DFT results

PBE gives In3B2PSb4 (R3m, rhombohedral) (remark: doubtful: the result may have an error that comes from the set-up or the analysis) an average B-site bond length (first coordination sphere) of 2.352 angstrom.